DFT results

β-Si3N4 in P63/m, Hg on Si's site, charge 0, spin 1, about Cs symmetry, nucleus: Hg with 4 N at 2.04 to 2.16 Å, part of the defect, 2.16 Å from the atom with the most spin by DD-PBE0 on HSE06 geometries (remark: the isotropic part lacks core polarization) → isotropic ¹⁹⁹Hg hyperfine coupling a -524 MHz, axial ¹⁹⁹Hg hyperfine coupling b (A∥ = a + 2b) 46.8 MHz